Simulation summary

clean Cu(111) surface, surface Cu atom (bonded to 9 Cu, and to S of the adsorbate; level with the adsorbate-free surface's top heavy atom) beside intact adsorbed SO2, coverage 1.14 per nm²; RPBE ΔSCF on r2SCAN+rVV10 geometries; copper 2p3/2 electron binding energy below the Fermi level after calibration against a single experimental peak: 932.99 eV; ΔBE(Cu 2p3/2) vs. the substrate peak: 0.18 eV